Computed values

Formula; Symmetry; System; Functional; Remark; Result
B-Ta2O5; C2/c; Sb on Ta's site; r2SCAN with HSE06 band edges; -; "most positive thermodynamically stable charge state 1 e; lowest stable charge state -2 e"
Fe on Mo's site in free-standing monolayer 2H-MoS2; -; -; HSE06; -; "maximum stable defect charge q_max 1 e; most negative stable charge state -1 e"
LiNbO3-type lithium metatantalate; -; C_Ta; DD-RSH-CAM; this method missed its lab check; "most positive thermodynamically stable charge state 3 e; lowest stable charge state -1 e"
cubic ordered In0.75Al0.25As; P-43m; W_In, an ordered alloy; DD-RSH-CAM; -; "most positive thermodynamically stable charge state 1 e; lowest stable charge state 0.00 e"
cubic diamond (carbon); -; substitutional vanadium impurity; DD-RSH-CAM; this method missed its lab check; "most positive thermodynamically stable charge state 1 e; lowest stable charge state -1 e"
3C-carborundum; F-43m; Cu_Si; HSE06; this method missed its lab check; most positive thermodynamically stable charge state 1 e
alpha-aluminum trifluoride; -; Zn_Al; r2SCAN with HSE06 band edges; "a further charge may be stable; this method missed its lab check"; "most positive thermodynamically stable charge state 0.00 e; lowest stable charge state -1 e"
rhombohedral lithium metaniobate; R3c; As_i; DD-RSH-CAM; "a lower state may be missing; the guest may have taken a host atom's site; this method missed its lab check"; most positive thermodynamically stable charge state 5 e
ZrO2; P42/nmc; Bi on Zr's site; r2SCAN with HSE06 band edges; this method missed its lab check; "most positive thermodynamically stable charge state 1 e; lowest stable charge state -1 e"
cassiterite (tin(IV) oxide); -; As_i; DD-RSH-CAM; "a lower state may be missing; this method missed its lab check"; "most positive thermodynamically stable charge state 5 e; lowest stable charge state 0.00 e"
zinc-blende boron monophosphide; -; Zr_B; r2SCAN with HSE06 band edges; this method missed its lab check; "most positive thermodynamically stable charge state 1 e; lowest stable charge state 0.00 e"
polar orthorhombic hafnium dioxide; Pca2_1; H_O, on the 4a site with 4 Hf + 3 O neighbours at a mean 2.33 Å; HSE06; "the carriers may be the host's own; a further charge may be stable; this method missed its lab check"; "most positive thermodynamically stable charge state 1 e; lowest stable charge state -1 e"
rutile TiO2; P42/mnm; Ir on Ti's site; r2SCAN with HSE06 band edges; a further charge may be stable; "most positive thermodynamically stable charge state 3 e; lowest stable charge state -1 e"
zinc-blende ZnSe; -; O_i; DD-RSH-CAM; "a further charge may be stable; a lower state may be missing; this method missed its lab check"; "most positive thermodynamically stable charge state 0.00 e; lowest stable charge state -2 e"
orthorhombic antimony(III) selenide; -; Si_Sb, on the 4c site with 5 Se neighbours at a mean 2.84 Å; HSE06; "a lower state may be missing; not checked against measurements"; most positive thermodynamically stable charge state 1 e
ceria (cerium(IV) oxide); -; Mo_i; r2SCAN with HSE06 band edges; "a lower state may be missing; a further charge may be stable"; "most positive thermodynamically stable charge state 6 e; lowest stable charge state 2 e"
zinc-blende gallium monophosphide; F-43m; Cu_Ga; r2SCAN with HSE06 band edges; "a charge may not be stable; a further charge may be stable; this method missed its lab check"; most positive thermodynamically stable charge state 0.00 e
2H-MoSe2; P63/mmc; interstitial Ta; HSE06; "a lower state may be missing; a charge may not be stable; this method missed its lab check"; most positive thermodynamically stable charge state 3 e
ZB indium monophosphide; -; Al_i; DD-RSH-CAM; "a lower state may be missing; this method missed its lab check"; "most positive thermodynamically stable charge state 3 e; lowest stable charge state 0.00 e"
sinoite (disilicon dinitride oxide); -; Ru_Si; HSE06; a further charge may be stable; most positive thermodynamically stable charge state 1 e
orthorhombic tritantalum pentanitride; -; Li_i; r2SCAN with HSE06 band edges; a lower state may be missing; "most positive thermodynamically stable charge state 1 e; lowest stable charge state 0.00 e"
ScAl7N8; Cm; P on Sc's site, an ordered alloy; DD-RSH-CAM; a further charge may be stable; "most positive thermodynamically stable charge state 2 e; lowest stable charge state 0.00 e"
diamond cubic elemental silicon; Fd-3m; Tl_Si; DD-RSH-CAM; "a charge may not be stable; this method missed its lab check"; "most positive thermodynamically stable charge state 1 e; lowest stable charge state -1 e"
monoclinic arsenic(III) selenide (As2Se3); C2/m; Cl_i; DD-RSH-CAM; "a lower state may be missing; this method missed its lab check"; "most positive thermodynamically stable charge state 1 e; lowest stable charge state -1 e"